compound; space group; theory; result
MgPd4Sn2; R-3m, rhombohedral; r2SCAN; "interband ε2 (3 eV) 5.8; interband ε2 (5 eV) 6.1"
C8H16N2O4; P2_1/c, monoclinic; r2SCAN + spin-orbit coupling; "valence spin splitting 0.00 meV; valence spin splitting coefficient α 0.00 eV Å; conduction spin splitting 0.00 meV; conduction spin splitting coefficient α 0.00 eV Å"
Sr3YZn4; P4/mmm, tetragonal; r2SCAN; "permittivity at 633 nm (ε1) -5.2; permittivity at 633 nm (ε2) 11"
Ca2CuGa3; Cm, monoclinic; r2SCAN; volume 20.2 Å³/atom
MnPt3O6; Cmmm, orthorhombic; HSE06; computed band gap 1.26 eV
Ni3In2Te2; R-3m; r2SCAN; "interband ε2 (3 eV) 14; interband ε2 (5 eV) 11"
Li2AsHS4; Pmn21; r2SCAN; "nearest neighbours (H–S) 1.35 Å; nearest neighbours (As–S) 2.13 Å; nearest neighbours (Li–S) 2.41 Å"
NaHgRhF6; P-31c, trigonal; r2SCAN; "electrons per atom (filled shells, Hg 5d) 9.9; band centre from the valence band top (filled shells, Hg 5d) -5.24 eV; electrons per atom (filled shells, Rh 4d) 7.0; band centre from the valence band top (filled shells, Rh 4d) -1.76 eV; electrons per atom (filled shells, F 2p) 5.6; band centre from the valence band top (filled shells, F 2p) -4.20 eV"
Ba2EuReO6; Fm-3m, cubic; HSE06; computed band gap 0.23 eV
Ag2GaAl; C2/c, monoclinic; r2SCAN; "colour CIELAB (L*) 88; colour CIELAB (a*) 0.00; colour CIELAB (b*) -1; colour CIELAB (C*) 1"
YbCl3; P4_2/mnm, tetragonal; r2SCAN+rVV10; nearest neighbours (Yb–Cl) 2.59 Å
MnBr2Cl; Pnna; r2SCAN+U+rVV10; net magnetic moment 1.00 μB/atom